- monoclinic Br1 Cr1 F6 (P2₁, monoclinic): r²SCAN+rVV10 m*_DOS,h 17 m_e, effective density of states at the valence band edge at 300 K 1.7e+21 per cm³, ΔE to next VB (same spin) 0.02 eV
- triclinic magnesium scandium vanadium oxide (MgSc₂VO₆) (P1, triclinic): r²SCAN+U minimum vanadium–oxygen bond distance d_min 1.81 Å, minimum magnesium–oxygen bond distance d_min 2.01 Å, minimum scandium–oxygen bond distance d_min 2.03 Å
- orthorhombic intermetallic BaRhSn₄ (Cmcm, orthorhombic): r²SCAN Bader volume averaged over Ba sites 26.2 Å3, Bader volume averaged over Rh sites 22.0 Å3, Bader volume averaged over Sn sites 27.0 Å3
- orthorhombic cesium strontium bromide (CsSrBr₃) (Pnma, orthorhombic): r²SCAN+rVV10 average net Bader charge per Cs atom 0.86 e, average net Bader charge per Sr atom 1.58 e, average net Bader charge per Br atom -0.81 e